La3V2N6 in I4/mmm, (001) surface; RPBE (remark: on (001), O next to La, H to La and N); RPBE energy barrier for H₂O dissociation from the molecularly adsorbed state 0.11 eV
ZrCoSn(11-21) slab in P-62m; RPBE (remark: on the ZrCo side of (11−21), O next to Zr, H to Co and Zr); RPBE energy barrier for H₂O dissociation from the molecularly adsorbed state 0.41 eV; ETS for H₂O dissociation in RPBE -0.147 eV; E_ads(dissociated H₂O, adjacent fragments, RPBE) -1.77 eV
CrCoAs(11-21) slab in P-62m; RPBE (remark: on the CoAs side of (11−21), O next to Cr, H to Co and Cr); RPBE energy barrier for H₂O dissociation from the molecularly adsorbed state 0.47 eV; ETS for H₂O dissociation in RPBE -0.017 eV
MgTi₅Ga₃(10-10) slab in P6₃/mcm; RPBE (remark: on the Ti2Ga side of (10−10), next to Ti); RPBE energy barrier for H₂O dissociation from the molecularly adsorbed state 0.29 eV; ETS for H₂O dissociation in RPBE -0.256 eV; E_ads(dissociated H₂O, adjacent fragments, RPBE) -2.03 eV
Ti3MnCo4 in R-3m, (01-18) surface; RPBE (remark: on (01−18), O next to Ti, H to Co and Ti); RPBE energy barrier for H₂O dissociation from the molecularly adsorbed state 0.34 eV; ETS for H₂O dissociation in RPBE -0.28 eV